Q: What does r²SCAN ΔSCF on r²SCAN+rVV10 geometries give for a Si atom (in H5Si2; bonded to 3 H and Si) of reacted Si2H6 (split into H5Si2 (on Hf and O) and H (on Hf)) on clean monoclinic HfO2(001) slab (coverage 0.95 × 10¹⁴ cm⁻²) (remark: not checked against measurements; the surface is metastable, as it has a lower form; other products may be lower)?
A: The core-level Si 2p3/2 binding-energy shift (relative to Si bonded to 3 H and Si in gaseous Si2H6) is -0.53 eV, the initial-state part of the Si 2p3/2 shift (relative to Si bonded to 3 H and Si in gaseous Si2H6) is 0.60 eV and the final-state (screening) part of the Si 2p3/2 shift (relative to Si bonded to 3 H and Si in gaseous Si2H6) is -1.13 eV.